Q: What does HSE06 give for orthorhombic Co3Fe5 in Pmm2, orthorhombic?
A: The formation energy per atom is -0.06 eV atom⁻¹.